Compound & Symmetry & Theory & Density [g/cc] & Fermi-level density of states [per eV per atom] \\
\hline
Zr2AlGe & Amm2 & DFT (LDA) & 6.39 & 0.47 \\